hydroxylated monoclinic HfO2(-111), with 2.3 terminal OH and 2.3 bridging OH per nm², reaction [C4H9S]* + MoO2Cl2 → Cl* + [C4H9S]MoO2Cl* at a full inhibitor layer of butanethiol (bound by BuSH + OH* → C4H9S* + H2O; 3.8 per nm²), less one molecule per cell,, 1.31 nm² cell
functional: rev-vdW-DF2//r2SCAN+rVV10
remark: not checked against measurements; in the adsorbed product the ligand only bridges to the surface
final-state energy with products adsorbed, relative to reactants at infinite separation: -1.55 eV

bare TiN(100), reaction [I]* + Ru(EtCp)2 → EtCp* + [I]Ru(EtCp) (Ru(EtCp)2 = bis(ethylcyclopentadienyl)ruthenium) at a full inhibitor layer of iodoethane (bound by EtI → C2H5* + I*; 1.7 per nm²), 1.78 nm² cell
functional: optB88-vdW//r2SCAN+rVV10
remark: not checked against measurements
ΔE, separated reactants → separated products: 1.80 eV

amorphous SiO2 with 4.1 OH per nm², reaction O-H* + MoCl5 → O-MoCl4* + HCl at a full inhibitor layer of octylphosphonic acid (bound by OctPO3H2 + OH* → PC8H18O3* + H2O; 4.1 per nm²), less one molecule per cell,, 1.45 nm² cell
functional: r2SCAN+rVV10
remark: not checked against measurements; one patch of a glass that a learned potential made; the reference layer relaxed to a lower form; the slab has a lower form
final-state energy with products adsorbed, relative to reactants at infinite separation: -0.93 eV

W(110) (clean surface), reaction HfCp(NMe2)3 → C11H22HfN3* + H* (by C-H scission; HfCp(NMe2)3 = (cyclopentadienyl)tris(dimethylamido)hafnium) at a full inhibitor layer of (dimethylamino)dimethyl(octyl)silane (bound by SiMe2(nOct)(NMe2) → SiC11H26N* + CH3*; 1.3 per nm²), slab cell with a surface area of 1.48 nm²
functional: r2SCAN+rVV10
remark: not checked against measurements
final-state energy with products adsorbed, relative to reactants at infinite separation: -0.27 eV